Computed values

Within B2GP-PLYP-D3(BJ)//ωB97X-D3(BJ), the vapor-phase elimination of atomic F from GaF2(NH2) to give GaF(NH2) (remark: not checked against measurements) is found to have a BDE at 0 K of 5.42 eV.